Simulation summary

Q: What does rev-vdW-DF2 give for H2* → 2 H* on the Si-terminated (112) surface of tetragonal WSi2 with 9.6 preadsorbed H atoms per nm² (surface cell area 1.24 nm²)?
A: The H-H distance in the transition state (breaking bond) is 0.97 Å, the magnitude of the transition state's imaginary frequency (rigid slab) is 733 cm-1, the net Bader charge on the adsorbate in the transition state is -0.40 e and the zero-point correction to the forward barrier is 0.01 eV.

Task: estimate the rev-vdW-DF2 result for the dissociation step H2(a) → 2 H(a) over Mo(110) with an adlayer of 12.5 NH per nm² (surface cell area 1.12 nm²).
Answer: H-H distance in the transition state (breaking bond) 1.11 Å, magnitude of the transition state's imaginary frequency (rigid slab) 674 cm-1, net Bader charge on the adsorbate in the transition state -0.37 e and zero-point correction to the forward barrier 0.00 eV